Simulation summary

* CaCu2SnSe4 (I-42m): HSE06 computed Eg (direct) 1.39 eV, computed electronic band gap Eg with SOC included 1.35 eV
* Na3Y(CO3)3 (Ama2): r2SCAN+rVV10 density ρ 3.02 g/cm3, E_compound − E_competing phases -15 meV per atom, E_coh per atom 5.72 eV/atom
* Ta2TeS3 (P3m1): r2SCAN (remark: the magnetic order is undecided) net spin moment 0.2 μ_B/atom
* SmMo6S8 (R-3), (11-20) surface: r2SCAN surface energy γ 0.6 J m-2